Relaxed structures from a DFT study of interstitial Zr at the 90° Shockley partial in Si (Fd-3m)

They can include metastable forms and reference structures, such as a clean host or a free molecule. Learned potentials proposed many of the starting structures, and made any amorphous part.

The defect in the dipole's cell (Si576Zr), relaxed in r2SCAN:
577
Lattice="18.8602 -18.9094 0.0129 21.0645 18.9094 -0.0214 0 0 15.3992" pbc="T T T"
Si 19.641 -16.15 0.018
Si 21.829 -15.348 0.019
Si 15.072 -12.995 0.015
Si 21.738 -12.992 0.014
Si 17.293 -12.203 0.016
Si 23.923 -12.162 0.012
Si 10.552 -9.856 0.016
Si 17.261 -9.839 0.013
Si 23.899 -9.821 0.008
Si 19.485 -9.058 0.011
Si 19.514 -6.7 0.011
Si 8.259 -5.883 0.01
Si 15.072 -5.895 0.006
Si 21.739 -5.915 0.007
Si 28.339 -5.933 0.015
Si 21.837 -3.561 0.007
Si 28.391 -3.59 0.015
Si 15.17 -3.53 0.005
Si 3.679 -2.757 0.019
Si 17.444 -2.758 0.006
Si 24.069 -2.793 -0.003
Si 17.741 -0.409 0.015
Si 1.083 0.397 0.028
Si 19.98 0.396 0
Zr 29.087 0.973 0.044
Si 20.259 2.746 0.008
Si 26.884 2.738 -0.008
Si 34.024 2.705 0.013
Si 7.34 2.79 0.002
Si 13.743 2.894 0.017
Si 22.508 3.545 0.008
Si 36.23 3.55 0.001
Si 15.953 3.602 0.007
Si 16.015 5.937 0.007
Si 22.614 5.903 0.006
Si 29.354 5.905 0.022
Si 18.225 6.709 0.003
Si 24.858 6.682 0.013
Si 31.626 6.653 0.005
Si 24.89 9.048 0.004
Si 18.247 9.056 0.002
Si 13.848 9.823 0.018
Si 20.454 9.849 -0.002
Si 27.126 9.828 0.012
Si 13.824 12.156 0.044
Si 20.42 12.205 -0.006
Si 27.103 12.205 0
Si 16.018 12.939 -0.012
Si 22.629 12.996 -0.006
Si 22.535 15.354 -0.008
Si 18.102 16.133 -0.01
Si 30.61 -2.873 0.128
Si 3.349 -0.398 0.08
Si 7.629 0.428 0.072
Si 29.39 3.545 0.121
Si 13.348 0.612 0.264
Si 31.197 -0.654 0.639
Si 11.135 0.616 1.256
Si 33.342 -0.587 1.715
Si 11.721 -3.423 1.807
Si 10.577 2.867 1.76
Si 16.327 -16.145 1.942
Si 18.526 -15.346 1.945
Si 18.422 -12.99 1.94
Si 25.024 -12.959 1.923
Si 13.917 -12.233 1.942
Si 20.628 -12.203 1.937
Si 13.905 -9.847 1.931
Si 20.593 -9.849 1.934
Si 27.186 -9.819 1.905
Si 16.141 -9.053 1.94
Si 22.799 -9.055 1.934
Si 29.403 -9.094 1.924
Si 9.434 -9.037 1.945
Si 29.396 -6.773 1.928
Si 16.172 -6.68 1.942
Si 22.821 -6.71 1.932
Si 9.437 -6.633 1.931
Si 18.418 -5.905 1.939
Si 25.032 -5.938 1.922
Si 11.689 -5.822 1.87
Si 25.11 -3.597 1.925
Si 4.834 -3.533 1.948
Si 18.521 -3.543 1.942
Si 33.748 -2.885 1.929
Si 20.772 -2.753 1.934
Si 27.311 -2.83 1.927
Si 14.059 -2.701 1.909
Si 27.538 -0.501 1.941
Si 21.031 -0.399 1.931
Si 23.293 0.402 1.906
Si 37.72 0.406 1.912
Si 4.076 2.761 1.934
Si 16.967 2.752 1.936
Si 23.612 2.752 1.931
Si 32.798 3.429 1.932
Si 19.192 3.545 1.935
Si 6.227 3.608 1.905
Si 12.711 3.729 1.921
Si 32.751 5.828 1.927
Si 19.296 5.9 1.929
Si 25.974 5.902 1.945
Si 12.734 6.036 1.929
Si 14.949 6.735 1.931
Si 21.52 6.699 1.93
Si 8.342 6.768 1.861
Si 28.267 9.042 1.941
Si 14.953 9.063 1.938
Si 21.554 9.058 1.926
Si 17.152 9.845 1.927
Si 23.778 9.849 1.927
Si 17.118 12.187 1.923
Si 23.754 12.213 1.923
Si 19.309 12.988 1.92
Si 25.978 13.01 1.925
Si 19.212 15.339 1.913
Si 21.397 16.144 1.915
Si 21.087 18.503 1.924
Si 31.59 -6.013 2.007
Si 7.058 -2.705 1.956
Si 14.529 -0.373 2.01
Si 4.478 0.414 2.001
Si 16.748 0.398 1.962
Si 25.892 3.537 1.959
Si 28.24 6.644 1.98
Si 31.578 -3.687 2.074
Si 6.791 -0.339 2.107
Si 30.523 2.664 2.051
Si 29.853 0.323 2.405
Si 11.234 -0.341 3.465
Si 34.301 0.361 3.696
Si 9.466 3.683 3.695
Si 26.087 -9.074 3.839
Si 12.78 -9.027 3.848
Si 26.086 -6.748 3.849
Si 12.794 -6.629 3.826
Si 28.299 -6.038 3.849
Si 28.306 -3.73 3.849
Si 24.076 -2.764 3.849
Si 10.66 -2.648 3.755
Si 24.311 -0.408 3.837
Si 36.595 -0.41 3.789
Si 1.104 0.405 3.848
Si 26.535 0.372 3.827
Si 34.016 2.719 3.84
Si 13.684 2.782 3.828
Si 36.233 3.54 3.845
Si 9.449 6.007 3.763
Si 11.641 6.773 3.85
Si 18.238 9.036 3.847
Si 20.413 12.194 3.845
Si 27.146 12.258 3.847
Si 22.62 12.987 3.846
Si 22.52 15.343 3.839
Si 18.112 16.148 3.836
Si 19.649 -16.146 3.871
Si 21.834 -15.343 3.871
Si 15.075 -13.004 3.862
Si 21.734 -12.993 3.864
Si 17.296 -12.21 3.865
Si 23.926 -12.197 3.858
Si 10.551 -9.866 3.865
Si 23.888 -9.855 3.856
Si 17.266 -9.845 3.861
Si 19.49 -9.06 3.86
Si 19.522 -6.7 3.859
Si 15.056 -5.869 3.865
Si 21.746 -5.907 3.857
Si 8.323 -5.801 3.865
Si 21.85 -3.551 3.856
Si 34.822 -3.611 3.873
Si 15.129 -3.492 3.872
Si 8.311 -3.386 3.855
Si 3.656 -2.765 3.863
Si 17.422 -2.744 3.869
Si 3.335 -0.405 3.871
Si 17.716 -0.395 3.928
Si 13.432 0.424 3.903
Si 19.982 0.397 3.886
Si 20.265 2.749 3.86
Si 27.01 2.701 3.877
Si 7.293 2.892 3.857
Si 15.902 3.549 3.856
Si 22.514 3.545 3.855
Si 29.37 5.812 3.908
Si 15.994 5.899 3.854
Si 22.623 5.91 3.853
Si 31.618 6.641 3.855
Si 18.207 6.686 3.852
Si 24.865 6.706 3.863
Si 11.637 9.092 3.855
Si 24.904 9.076 3.855
Si 13.856 9.812 3.868
Si 20.444 9.838 3.851
Si 27.147 9.868 3.857
Si 13.842 12.135 3.893
Si 16.02 12.955 3.855
Si 30.447 -2.881 3.997
Si 29.353 3.408 3.96
Si 7.702 0.602 4.125
Si 29.871 -0.651 4.574
Si 9.905 0.607 5.125
Si 27.673 -0.614 5.591
Si 10.443 2.851 5.628
Si 11.711 -3.433 5.741
Si 33.446 -0.43 5.699
Si 37.711 0.4 5.714
Si 8.356 6.746 5.714
Si 21.11 18.511 5.749
Si 16.314 -16.151 5.794
Si 18.518 -15.355 5.798
Si 18.418 -12.996 5.793
Si 25.022 -12.946 5.797
Si 13.946 -12.203 5.786
Si 20.625 -12.208 5.791
Si 20.588 -9.853 5.788
Si 13.918 -9.828 5.772
Si 27.193 -9.831 5.76
Si 22.795 -9.062 5.781
Si 29.397 -9.065 5.79
Si 9.431 -9.044 5.79
Si 16.153 -9.046 5.784
Si 16.182 -6.68 5.78
Si 22.815 -6.716 5.784
Si 29.392 -6.742 5.795
Si 9.435 -6.643 5.787
Si 31.6 -6.01 5.822
Si 18.427 -5.906 5.783
Si 25.025 -5.948 5.777
Si 11.682 -5.83 5.765
Si 25.082 -3.613 5.782
Si 4.818 -3.549 5.781
Si 18.534 -3.548 5.782
Si 27.291 -2.903 5.771
Si 20.784 -2.753 5.783
Si 33.703 -2.797 5.77
Si 7.027 -2.707 5.772
Si 14.02 -2.695 5.821
Si 21.064 -0.404 5.794
Si 4.315 0.407 5.825
Si 23.303 0.4 5.778
Si 16.952 2.747 5.786
Si 4.078 2.772 5.785
Si 23.605 2.75 5.778
Si 19.185 3.538 5.781
Si 25.884 3.525 5.779
Si 32.865 3.514 5.786
Si 6.235 3.629 5.802
Si 12.656 3.583 5.753
Si 12.701 5.928 5.76
Si 19.292 5.898 5.778
Si 25.975 5.893 5.781
Si 32.789 5.886 5.778
Si 14.916 6.686 5.777
Si 21.519 6.691 5.778
Si 28.232 6.663 5.799
Si 14.94 9.023 5.785
Si 21.553 9.052 5.775
Si 28.26 9.05 5.782
Si 17.144 9.814 5.772
Si 23.775 9.845 5.779
Si 17.123 12.156 5.765
Si 23.747 12.207 5.771
Si 19.307 12.987 5.768
Si 25.97 12.997 5.77
Si 19.221 15.345 5.761
Si 21.407 16.148 5.766
Si 31.575 -3.686 5.864
Si 6.525 -0.373 5.885
Si 16.59 0.405 5.854
Si 30.642 2.68 5.879
Si 14.266 -0.335 5.951
Si 31.268 0.375 6.113
Si 9.812 -0.373 7.311
Si 10.408 -2.681 7.598
Si 26.747 0.335 7.586
Si 34.516 0.369 7.609
Si 9.463 3.674 7.588
Si 9.44 5.997 7.641
Si 19.644 -16.149 7.725
Si 21.831 -15.348 7.724
Si 15.074 -12.995 7.717
Si 21.739 -12.991 7.716
Si 17.295 -12.201 7.719
Si 23.923 -12.162 7.714
Si 10.55 -9.862 7.717
Si 17.264 -9.836 7.714
Si 23.899 -9.821 7.71
Si 12.787 -9.05 7.699
Si 19.489 -9.052 7.713
Si 26.106 -9.04 7.686
Si 12.816 -6.665 7.676
Si 19.521 -6.692 7.714
Si 26.126 -6.7 7.701
Si 8.259 -5.882 7.71
Si 15.073 -5.895 7.707
Si 21.748 -5.902 7.711
Si 28.338 -5.936 7.721
Si 28.381 -3.592 7.729
Si 34.814 -3.636 7.668
Si 8.184 -3.509 7.699
Si 15.172 -3.529 7.707
Si 21.854 -3.543 7.713
Si 3.679 -2.756 7.721
Si 17.447 -2.757 7.709
Si 24.088 -2.753 7.707
Si 17.748 -0.407 7.719
Si 24.438 -0.408 7.655
Si 36.726 -0.411 7.664
Si 1.081 0.398 7.739
Si 19.992 0.395 7.707
Si 20.263 2.746 7.706
Si 27.02 2.695 7.673
Si 34.019 2.706 7.713
Si 7.339 2.79 7.702
Si 13.74 2.893 7.715
Si 29.33 3.44 7.73
Si 22.514 3.54 7.705
Si 36.228 3.55 7.706
Si 15.948 3.603 7.706
Si 29.361 5.835 7.711
Si 16.013 5.938 7.706
Si 22.617 5.9 7.704
Si 31.609 6.648 7.698
Si 11.644 6.74 7.681
Si 18.223 6.71 7.702
Si 24.861 6.679 7.707
Si 24.891 9.047 7.702
Si 11.64 9.063 7.687
Si 18.246 9.056 7.702
Si 13.853 9.805 7.707
Si 27.127 9.83 7.709
Si 20.453 9.851 7.698
Si 13.835 12.132 7.725
Si 20.42 12.206 7.695
Si 27.102 12.206 7.699
Si 16.022 12.937 7.679
Si 22.628 12.999 7.697
Si 22.535 15.357 7.694
Si 18.108 16.134 7.681
Si 30.6 -2.876 7.822
Si 3.347 -0.397 7.786
Si 7.628 0.427 7.773
Si 13.346 0.611 7.964
Si 31.154 -0.626 8.258
Si 11.134 0.615 8.956
Si 33.321 -0.616 9.355
Si 11.72 -3.424 9.506
Si 10.577 2.866 9.46
Si 16.318 -16.148 9.647
Si 18.521 -15.346 9.648
Si 18.422 -12.989 9.642
Si 25.024 -12.96 9.624
Si 13.898 -12.253 9.639
Si 20.63 -12.198 9.639
Si 13.895 -9.861 9.631
Si 20.599 -9.842 9.635
Si 27.185 -9.821 9.607
Si 16.135 -9.061 9.641
Si 29.401 -9.095 9.625
Si 9.43 -9.04 9.642
Si 22.807 -9.041 9.636
Si 29.396 -6.775 9.633
Si 16.17 -6.685 9.643
Si 22.837 -6.691 9.634
Si 9.435 -6.636 9.63
Si 18.418 -5.907 9.641
Si 25.052 -5.906 9.627
Si 11.687 -5.823 9.57
Si 25.148 -3.553 9.632
Si 4.832 -3.534 9.649
Si 18.525 -3.543 9.645
Si 33.757 -2.903 9.61
Si 20.779 -2.751 9.639
Si 14.057 -2.702 9.609
Si 21.064 -0.4 9.631
Si 27.6 -0.416 9.616
Si 23.344 0.389 9.598
Si 37.695 0.401 9.623
Si 23.62 2.74 9.621
Si 4.078 2.76 9.637
Si 16.963 2.754 9.633
Si 32.733 3.39 9.626
Si 19.188 3.545 9.629
Si 25.909 3.496 9.617
Si 6.228 3.607 9.607
Si 12.71 3.729 9.621
Si 32.723 5.804 9.619
Si 19.295 5.9 9.627
Si 25.984 5.871 9.623
Si 12.733 6.036 9.628
Si 28.244 6.636 9.648
Si 14.949 6.735 9.631
Si 21.519 6.697 9.626
Si 8.341 6.766 9.562
Si 28.264 9.034 9.632
Si 14.953 9.061 9.637
Si 21.553 9.057 9.625
Si 17.151 9.846 9.626
Si 23.779 9.845 9.626
Si 17.116 12.189 9.621
Si 23.754 12.211 9.623
Si 19.306 12.989 9.62
Si 25.977 13.009 9.625
Si 19.208 15.34 9.611
Si 21.393 16.145 9.616
Si 21.071 18.502 9.633
Si 31.605 -6.06 9.683
Si 31.607 -3.751 9.72
Si 27.365 -2.777 9.66
Si 7.056 -2.706 9.657
Si 14.529 -0.374 9.709
Si 4.478 0.414 9.705
Si 16.746 0.4 9.661
Si 30.386 2.657 9.703
Si 6.791 -0.34 9.809
Si 29.824 0.349 9.851
Si 11.234 -0.342 11.163
Si 34.212 0.322 11.395
Si 9.468 3.682 11.396
Si 26.09 -9.066 11.539
Si 12.776 -9.032 11.547
Si 12.792 -6.632 11.525
Si 10.659 -2.649 11.454
Si 36.541 -0.42 11.493
Si 33.968 2.691 11.532
Si 13.685 2.782 11.527
Si 22.506 3.539 11.537
Si 36.197 3.525 11.541
Si 22.622 5.903 11.547
Si 9.45 6.006 11.463
Si 24.869 6.684 11.545
Si 11.642 6.771 11.55
Si 18.235 9.038 11.548
Si 24.907 9.06 11.547
Si 20.443 9.838 11.55
Si 27.146 9.862 11.55
Si 20.41 12.194 11.546
Si 27.145 12.254 11.545
Si 22.618 12.986 11.545
Si 22.516 15.342 11.54
Si 18.105 16.145 11.535
Si 19.648 -16.146 11.57
Si 21.833 -15.342 11.571
Si 15.059 -13.017 11.56
Si 21.736 -12.991 11.563
Si 17.285 -12.217 11.564
Si 23.927 -12.193 11.558
Si 10.548 -9.87 11.562
Si 17.262 -9.851 11.56
Si 23.892 -9.849 11.556
Si 19.489 -9.061 11.56
Si 19.526 -6.701 11.559
Si 26.096 -6.737 11.551
Si 28.305 -6.021 11.554
Si 15.054 -5.871 11.564
Si 21.752 -5.902 11.559
Si 8.321 -5.803 11.564
Si 28.337 -3.708 11.573
Si 34.816 -3.615 11.569
Si 15.127 -3.494 11.57
Si 21.865 -3.547 11.559
Si 8.31 -3.388 11.554
Si 30.515 -2.945 11.627
Si 3.652 -2.767 11.564
Si 24.095 -2.752 11.559
Si 17.42 -2.745 11.567
Si 3.331 -0.407 11.572
Si 17.718 -0.396 11.622
Si 24.359 -0.403 11.552
Si 1.097 0.404 11.551
Si 13.431 0.425 11.601
Si 19.987 0.394 11.574
Si 26.601 0.366 11.577
Si 20.26 2.746 11.551
Si 26.981 2.702 11.571
Si 7.296 2.891 11.558
Si 29.303 3.435 11.644
Si 15.902 3.552 11.556
Si 29.356 5.83 11.595
Si 15.992 5.903 11.556
Si 31.607 6.635 11.552
Si 18.207 6.687 11.551
Si 11.637 9.09 11.555
Si 13.857 9.808 11.57
Si 13.842 12.128 11.594
Si 16.017 12.952 11.555
Si 7.705 0.602 11.824
Si 30.007 -0.692 11.941
Si 9.908 0.607 12.825
Si 27.986 -0.5 13.275
Si 10.446 2.851 13.328
Si 11.71 -3.434 13.439
Si 37.682 0.393 13.409
Si 8.356 6.746 13.413
Si 21.093 18.508 13.446
Si 16.301 -16.155 13.485
Si 18.509 -15.356 13.492
Si 18.415 -12.996 13.49
Si 25.023 -12.946 13.496
Si 13.928 -12.222 13.486
Si 20.625 -12.204 13.489
Si 13.908 -9.841 13.47
Si 20.594 -9.847 13.486
Si 27.194 -9.831 13.457
Si 16.145 -9.056 13.482
Si 29.398 -9.066 13.489
Si 9.429 -9.047 13.487
Si 22.803 -9.048 13.48
Si 16.177 -6.687 13.478
Si 22.835 -6.698 13.483
Si 29.393 -6.745 13.494
Si 9.433 -6.645 13.485
Si 31.6 -6.01 13.525
Si 18.422 -5.912 13.48
Si 25.049 -5.911 13.476
Si 11.681 -5.831 13.463
Si 4.817 -3.551 13.479
Si 18.529 -3.552 13.478
Si 25.154 -3.565 13.479
Si 20.778 -2.758 13.477
Si 27.364 -2.778 13.478
Si 33.71 -2.806 13.48
Si 7.027 -2.709 13.47
Si 14.018 -2.695 13.519
Si 33.391 -0.45 13.458
Si 21.055 -0.408 13.489
Si 4.319 0.407 13.521
Si 16.589 0.406 13.548
Si 23.29 0.399 13.461
Si 16.953 2.748 13.485
Si 30.575 2.656 13.542
Si 4.08 2.771 13.483
Si 23.575 2.751 13.472
Si 19.188 3.538 13.477
Si 25.834 3.522 13.454
Si 32.826 3.47 13.498
Si 6.236 3.629 13.5
Si 12.658 3.583 13.454
Si 12.702 5.928 13.461
Si 19.293 5.897 13.476
Si 25.96 5.889 13.484
Si 32.766 5.857 13.474
Si 14.915 6.692 13.482
Si 21.52 6.689 13.474
Si 28.214 6.667 13.484
Si 14.936 9.031 13.494
Si 21.553 9.049 13.472
Si 28.255 9.054 13.481
Si 17.143 9.816 13.474
Si 23.778 9.836 13.472
Si 17.118 12.158 13.469
Si 23.748 12.201 13.467
Si 19.302 12.987 13.469
Si 25.97 12.994 13.469
Si 19.211 15.345 13.464
Si 21.399 16.146 13.466
Si 31.584 -3.689 13.555
Si 6.527 -0.375 13.583
Si 14.266 -0.334 13.648
Si 31.128 0.275 13.717
Si 9.814 -0.374 15.01
Si 10.409 -2.681 15.297
Si 34.501 0.372 15.33
Si 9.464 3.675 15.287
Si 9.441 5.998 15.34
Si 12.789 -9.049 15.398
Si 26.105 -9.04 15.382
Si 12.816 -6.664 15.374
Si 26.128 -6.702 15.396
Si 34.805 -3.634 15.386
Si 8.185 -3.509 15.398
Si 24.338 -0.447 15.371
Si 36.715 -0.412 15.372
Si 26.551 0.361 15.367
Si 11.645 6.741 15.381
Si 11.641 9.063 15.387
